Computed values

[PBE] HfNbCN (R3m): average DOS within approximately ±0.4 eV of the Fermi level = 0.319 states/eV per atom
[PBE] Li2PbIn (P4/mmm), Va_Pb^{0}, 32 atoms/cell: average DOS within approximately ±0.4 eV of the Fermi level = 0.344 states/eV per atom
[PBEsol] TiTaC2 (P2/m): average DOS within approximately ±0.4 eV of the Fermi level = 0.285 states/eV per atom
[optB88-vdW] Ga2NP (R3m): average DOS within approximately ±0.4 eV of the Fermi level = 0.068 states/eV per atom
[LDA] WMo3N4 (P-6m2): average DOS within approximately ±0.4 eV of the Fermi level = 0.391 states/eV per atom
[PBEsol] TiNi3-type ThPd3 (P63/mmc), neutral H interstitial, 32-atom cell: average DOS within approximately ±0.4 eV of the Fermi level = 0.228 states/eV per atom
[PBE] WMoAgAl5 (P4/mmm), In_Ag, 1 in every 4 substituted (remark: doubtful: the average over energy may be far from the value at the Fermi level itself, and can even change the other way): average DOS within approximately ±0.4 eV of the Fermi level = 0.285 states/eV per atom
[PBE] ZrTiC2 (P4/mmm), Zr_Ti^{0}, 32 atoms/cell: average DOS within approximately ±0.4 eV of the Fermi level = 0.163 states/eV per atom
[PBE] delta-molybdenum mononitride (P63mc), O_N (site 2 of 2), 4.17% O-doped: average DOS within approximately ±0.4 eV of the Fermi level = 0.398 states/eV per atom
[PBE] NiPdPt4Ge3 (Pm): average DOS within approximately ±0.4 eV of the Fermi level = 0.288 states/eV per atom
[PBE+D3(BJ)] NbWSe4 (Pmmn), W_Nb^{0}, 24 atoms/cell (remark: doubtful): average DOS within approximately ±0.4 eV of the Fermi level = 0.384 states/eV per atom
[r2SCAN] NbMoAl10 (R-3), Mo_Nb^{0}, 48 atoms/cell: average DOS within approximately ±0.4 eV of the Fermi level = 0.202 states/eV per atom